Computed values

compound; space group; functional; ΔE_f [eV per atom]
AuPtNb; Pmmn; DFT (PBEsol); -0.49